Calculated properties

| compound | case | method | remark | electric quadrupole coupling constant C_Q of the O-17 nucleus [MHz] |
|---|---|---|---|---|
| amorphous InGaZnO4 | O atom (bonded to 3 In and 1 Zn; 2.75 Å from the defect) at an O vacancy (charge 0; the missing O was bonded to 2 In and 2 Zn; nearest metals In at 1.7 Å, Zn at 1.8 Å, In at 2.4 Å, Ga at 3.0 Å and Zn at 3.5 Å) | LAK on r²SCAN geometries | such values missed their lab check; a learned potential made the glass; includes a lasting rearrangement of the glass | 3.54 |